| Compound | Space group | Case | Theory | Remark | Result |
|---|---|---|---|---|---|
| NbW2S4Te2 | Cm | sheet, 1 layer | r2SCAN+rVV10 | - | average nearest-neighbor distance ⟨dNN⟩ 2.487 Å; vertical distance between the top and bottom atoms 3.660 Å; lattice constant a 3.361 Å; length of lattice vector b 17.37 Å |
| Al | Immm | Ir_Al center, site fraction 1/48 | hybrid DFT (HSE06) | doubtful | substitution energy E_sub -2.37 eV |
| SrZnCl₄ | C2/c | In_Zn center, site fraction 1/4 | DFT (r2SCAN) | - | net spin magnetic moment per cell 1 Bohr magnetons; maximum atom-resolved spin moment 0.289 Bohr magnetons |
| Sr₂TcO₄ | - | (001)-oriented film, ≈13 Å thick, Sr → Ba substitution at the outermost Sr sites | DFT (r2SCAN) | - | electronic DOS in a window of about ±0.2 eV centered on the Fermi energy 0.301 states/eV per atom |
| Sn₂O₃ | - | Sb_Sn center (6-fold site) in a sheet, site fraction 1/12 | r2SCAN+D3(BJ)-ATM | - | net spin magnetic moment per cell 1 Bohr magnetons; maximum atom-resolved spin moment 0.178 Bohr magnetons |
| Ta₅Mo₄Ni | P4/mmm | (110) face, d_slab = 9.0 Å | EAM (force field) | - | surface energy γ 2.15 J m⁻² |
| MgIrAgIn | F-43m | - | DFT (LDA) | doubtful: it includes the strain energy of another functional's geometry | ΔEf -0.22 eV per atom |
| Ta3Si | P1 | Nb substituting for Ta (4-fold site), 1 in 24 | r2SCAN+D3(BJ)-ATM | doubtful: it includes the strain energy of another functional's geometry | substitution energy E_sub -0.03 eV |
| PtNiSi | P4/nmm | In_Si center, site fraction 1/8 | DFT-PBEsol | - | substitution energy E_sub 1.82 eV |
| SnSb₂Te₄ | R-3m | Pb_Sn center, site fraction 1/4 | r2SCAN+rVV10+SOC | doubtful: it includes the strain energy of another functional's geometry | substitution energy E_sub -0.18 eV |
| orthorhombic LaS₂ | - | (100) face, d_slab = 4.0 Å | DFT-PBEsol | - | EA 3.56 eV |
| V₄Al₃ | I4/mmm | - | DFT (r2SCAN) | - | computed VBM–CBM gap 0.00 eV |